DFT results

PBE gives a (010)-oriented orthorhombic TiNiGe surface (space group Pnma) (7.4 Å film) (remark: doubtful: it includes the strain energy of another functional's geometry) a surface energy of 2.23 J/m^2.
PBE predicts that the (110) surface of Sc2InN3 (space group I4/mmm) (4.6 Å film) has a surface energy of 0.95 J/m^2.
PBE gives the (010) surface of TiIrO4 (space group P21/c) (9.7 Å film) a surface energy of 1.26 J/m^2.
SevenNet-0 (machine-learned potential) gives a (010)-oriented orthorhombic Fe₅Ni surface (space group Cmmm) (7.8 Å film) a surface energy of 1.44 J/m^2.
PBE predicts that a (100)-oriented orthorhombic ordered Ga₀.₂Al₀.₈As surface (space group Imm2) (8.1 Å film) has a surface energy of 0.68 J/m^2.
LDA predicts that the (001) surface of monoclinic ZrO2 (space group P21/c) (8.0 Å film) (remark: doubtful: it includes the strain energy of another functional's geometry) has a surface energy of 1.70 J/m^2. Measurements on ZrO2 (monoclinic, P21/c) find a mean surface energy of 2.9 J/m² (surface enthalpy, hydrated surface, averaged over facets, calorimetry on nanoparticles).
PBEsol predicts that a (112̄0)-oriented trigonal Ge₃C surface (space group P3m1) (3.6 Å film) has a surface energy of 0.56 J/m^2.
PBE gives the (11-20) surface of L11 PtCo (space group R-3m) (4.1 Å film) a surface energy of 2.01 J/m^2.
PBEsol gives the (010) surface of W2MoGe2Si4 (space group C2/m) (4.6 Å film) a surface energy of 2.20 J/m^2.
PBE+D3 predicts that a (110)-oriented H₄NBr phase IV surface (14.0 Å film) has a surface energy of 0.31 J/m^2.
r²SCAN gives a (112̄0)-oriented hexagonal Y₂Sc₂Si₃ surface (space group P6̄m2) (9.4 Å film) a surface energy of 1.10 J/m^2.
PBE+D3 predicts that a (100)-oriented tetragonal ordered Cs₀.₅Li₀.₅Br surface (space group P4/nmm) (10.5 Å film) (remark: doubtful: it includes the strain energy of another functional's geometry) has a surface energy of 0.28 J/m^2.
EAM (force field) predicts that the (110) surface of tetrataenite (NiFe) (7.1 Å film) has a surface energy of 1.90 J/m^2.
EAM (force field) gives a (010)-oriented orthorhombic MoFe surface (space group Cmme) (6.3 Å film) a surface energy of 1.73 J/m^2.
PW91 gives the (10-10) surface of ZnAl2 (space group P-3m1) (9.7 Å film) (remark: doubtful: it includes the strain energy of another functional's geometry) a surface energy of 0.79 J/m^2.
MACE-MPA-0 (machine-learned potential) predicts that a (110)-oriented tetragonal WCoCuAl surface (space group P4mm) (7.9 Å film) has a surface energy of 2.11 J/m^2.
LDA gives the (11-20) surface of CdZnTe2 (space group P3m1) (8.8 Å film) a surface energy of 0.30 J/m^2.
MACE-MPA-0+D3(BJ) (machine-learned potential) predicts that a (112̄0)-oriented trigonal MgZnSSe surface (space group P3m1) (6.1 Å film) has a surface energy of 0.57 J/m^2.
PBE gives a (110)-oriented tetragonal TiRu₂Al surface (space group P4/mmm) (6.4 Å film) (remark: doubtful: it includes the strain energy of another functional's geometry) a surface energy of 2.41 J/m^2.
r²SCAN gives a (110)-oriented orthorhombic CoNiGeSi surface (space group Pmm2) (6.7 Å film) (remark: doubtful: it includes the strain energy of another functional's geometry) a surface energy of 1.13 J/m^2.
PBE gives the (010) surface of TiO2-II (space group Pbcn) (8.2 Å film) (remark: doubtful: it includes the strain energy of another functional's geometry) a surface energy of 0.76 J/m^2. Experimentally, TiO2 (rutile, P42/mnm) has a mean surface energy of 2.2 J/m² (anhydrous surface).
SevenNet-l3i5 (machine-learned potential) gives a (112̄0)-oriented trigonal Ga₂NP surface (space group P3m1) (7.0 Å film) a surface energy of 0.26 J/m^2.
PET-OMat-S (machine-learned potential) gives the (110) surface of monoclinic indium oxide (In₂O₃) (space group C2/m) (12.7 Å film) a surface energy of 1.12 J/m^2.
WC predicts that the (110) surface of Heusler LiPd2Ge (space group Fm-3m) (8.5 Å film) (remark: doubtful: it includes the strain energy of another functional's geometry) has a surface energy of 0.99 J/m^2.